Computed values

compound & system & theory & remark & minimum Zn-Ni internuclear distance [Å] & minimum Zn-Si internuclear distance [Å] & Bader charge of the Zn solute [e] & change in grain boundary normal expansion with respect to the clean boundary [Å] \\
\hline
Zn_Si substitutional defect at the (011) twin boundary of MnP-type NiSi & GB solute coverage = 1.51 atoms nm⁻² & r2SCAN meta-GGA & the solute's site lies off the boundary plane & 2.38 & 2.61 & 0.32 & 0.00 \\